According to r2SCAN meta-GGA, LiF in Fm-3m (in tension along [100], other stresses relaxed) (remark: past the first instability in r2SCAN) has a Li-F bond length (most elongated bond of this type) under a tensile strain of 10% of 2.194 angstrom, a Li-F bond length (most elongated bond of this type) under a tensile strain of 12.5% of 2.244 angstrom, a Li-F bond length (most elongated bond of this type) under a tensile strain of 15% of 2.294 angstrom, a Li-F bond length (most elongated bond of this type) under a tensile strain of 17.5% of 2.344 angstrom, a Li-F bond length (most elongated bond of this type) under a tensile strain of 20% of 2.394 angstrom and a Li-F bond length (most elongated bond of this type) under a tensile strain of 22.5% of 2.444 angstrom.